DFT results

r2SCAN+rVV10 shifted to the HSE06 gap predicts that RbAuZrS3 [No. 11] has a refractive index at long wavelengths of 3.52, an electronic permittivity of 12.4, a refractive index at 589 nm of 2.76, a birefringence at long wavelengths of 2.076, a birefringence at 589 nm of 0.257 and an onset of direct absorption at 1 per μm of 0.58 eV.
r2SCAN+rVV10 shifted to the HSE06 gap predicts that C11H9F2N3O [No. 2] has a refractive index at long wavelengths of 1.72, an electronic permittivity of 2.95, a refractive index at 589 nm of 1.75, a birefringence at long wavelengths of 0.325, a birefringence at 589 nm of 0.366 and a Abbe number of 26.
r2SCAN+rVV10 shifted to the HSE06 gap gives Na2TmSbTe4 [No. 10] a refractive index at long wavelengths of 3.22, an electronic permittivity of 10.4, a refractive index at 589 nm of 4.56, a birefringence at long wavelengths of 0.396, a birefringence at 589 nm of 1.453 and an onset of direct absorption at 1 per μm of 1.84 eV.
r2SCAN shifted to the HSE06 gap predicts that CsPdRhF6 [Imma] has a refractive index at long wavelengths of 1.73, an electronic permittivity of 3.00, a refractive index at 589 nm of 1.79, a birefringence at long wavelengths of 0.010, a birefringence at 589 nm of 0.020 and a Abbe number of 14.